With r²SCAN, we obtain for Mg_Al at the (101)[010] symmetric tilt grain boundary in θ-CuAl₂ (solute at the most compressed Al site of the GB, 1 atom per 0.92 nm²) (remark: not checked against measurements; a lower structure of the clean boundary exists) a bulk-to-segregation-site energy difference for the solute, substitutional in bulk CuAl₂ as reference (negative = exothermic segregation) of 0.24 eV. Calculations on S substituting for Al at the coincidence interface of Al-terminated θ-CuAl2(001) with O-terminated α-quartz SiO2(0001) (solute replacing Al, d = 1.0 Å from the interface plane, solute density 1/1.08 nm⁻², coincidence cell 3:5, twist 15°, ε(SiO₂) = 3.5%, -0.4%) with r²SCAN (remark: not checked against measurements; an idealized interface, with no sites tried inside the SiO2; the partner has distorted; the solute relaxes over 1 Å off that site) yield a bulk-to-segregation-site energy difference for the solute, substitutional in bulk CuAl₂ as reference (negative = exothermic segregation) of -1.07 eV. Calculations on S substituting for Cu at the metastable form of the coincidence interface of Al-terminated θ-CuAl2(001) with N-terminated WC-type TaN(0001) (solute at the most compressed of the Cu sites, 1.08 nm² of interface per solute, matching 3:15 surface unit cells, rotated 15°, TaN at 0.1% and -3.7% strain) with r²SCAN (remark: not checked against measurements; an idealized interface, with no sites tried inside the TaN; the clean interface may be only metastable; a lower structure may exist; the solute relaxes over 1 Å off that site) yield a bulk-to-segregation-site energy difference for the solute, substitutional in bulk CuAl₂ as reference (negative = exothermic segregation) of -1.04 eV. With r²SCAN, we obtain for Si substituting for Cu at the coincidence interface of Al-terminated θ-CuAl2(001) with TiN(001) (1 solute per 0.72 nm², 1:4 surface unit cell match, twist angle 0°, TiN strain 0.3% and 0.3%) (remark: not checked against measurements; an idealized interface, with no sites tried inside the TiN) a min E_seg vs. substitutional solute in bulk CuAl₂ (E_seg < 0: segregation favored) of 0.40 eV. With r²SCAN+rVV10, we obtain for S substituting for Al at the coincidence interface of Al-terminated θ-CuAl2(001) with two sheets of graphene (substituting for Al 1.1 Å from the interface plane, one solute atom per 1.08 nm², matched at 3:20 surface cells, rotated by 15°, graphene strained by 3.5% and -0.4%) (remark: not checked against measurements; an idealized interface, with no sites tried inside the graphene; the solute relaxes over 1 Å off that site) a bulk-to-segregation-site energy difference for the solute, substitutional in bulk CuAl₂ as reference (negative = exothermic segregation) of -1.25 eV. With PBEsol, we obtain for Cl substituting for Al at the coincidence interface of Al-terminated θ-CuAl2(001) with Ti(0001) (solute coverage 1 atom per 1.08 nm², 3:15 coincidence cell, 15° rotation, Ti strained 0.1% and -3.6%) (remark: not checked against measurements; an idealized interface, with no sites tried inside the Ti; the partner has distorted; the interface was relaxed in a higher electronic state) a min E_seg vs. substitutional solute in bulk CuAl₂ (E_seg < 0: segregation favored) of -1.65 eV.